compound; symmetry; theory; result
triclinic C12H22Br2MgN10O6; P-1; HSE06 hybrid DFT; calculated energy gap 3.86 eV
triclinic C2H9N5O7; P-1; r2SCAN+rVV10 shifted to the HSE06 gap; "direct absorption onset at α = 1 μm⁻¹ 3.02 eV; calculated excess of the optical onset over the energy gap 0.07 eV; direct absorption onset at α = 10 μm⁻¹ 3.13 eV; absorption coefficient at 589 nm from direct transitions 0.00 per μm; ideal solar conversion efficiency of a 0.5 micron thick PV cell without phonon-assisted absorption 3.9 %"
orthorhombic MgAgZn; Imma; r2SCAN meta-GGA; "abs. cross section per particle volume (small sphere in water, 400–700 nm) 13 μm²/μm³; abs. cross section per particle volume (small sphere in water, 700–1350 nm) 2.6 μm²/μm³"
orthorhombic Rb3OBr; Pnma; r2SCAN+rVV10; "principal EFG component Vzz at the O site 1.50 ×10²¹ V/m²; EFG asymmetry parameter η at the O site 0.31; magnitude of CQ(O) 0.927 MHz; highest nuclear quadrupole resonance frequency of oxygen 0.273 MHz; principal EFG component Vzz at the Br site -2.63 ×10²¹ V/m²; EFG asymmetry parameter η at the Br site 0.45"
hexagonal Sr6GaN5; P63/mcm; r2SCAN shifted to the HSE06 gap; "no(589 nm) 2.61; refractive index at 589 nm for light polarized along c 2.47"
Ca3Cu2Zn; P4/mmm; r2SCAN meta-GGA; "Cu 3d electron count per atom (filled states) 9.9; DOS-weighted average of E − EF over occupied Cu 3d states -2.78 eV; Zn 3d electron count per atom (filled states) 10; DOS-weighted average of E − EF over occupied Zn 3d states -7.23 eV"
trigonal MgAu2ZnGa; P3m1; r2SCAN meta-GGA; "nearest-neighbour bond length d(Au–Ga) 2.52 Å; nearest-neighbour bond length d(Au–Zn) 2.54 Å; nearest-neighbour bond length d(Mg–Au) 2.73 Å"
triclinic Ag7NbS6; P1; r2SCAN meta-GGA; "electron effective mass in a direction tilted 18 degrees from the c axis 0.25 m0; effective mass of electrons at an angle of 15° to the crystallographic b axis 0.29 m0; effective mass of electrons at an angle of 23° to the crystallographic a axis 0.35 m0"